In experiments on undoped SnS2 (berndtite, P-3m1), the band gap is 2.1 eV. We ran TPSSh on Si substituting for Sn in 2H-SnS2 in P-3m1 (5.56% Si) and found that its theoretical maximum gap around the Fermi energy is 2.133 eV and its theoretical ε(lowest unoccupied) − ε(highest occupied) is 2.133 eV.
When Ag5Cu3 in C2/m is calculated with r2SCAN, the density of states N(E) averaged over approximately E_F ± 0.2 eV is 0.262 states/eV per atom.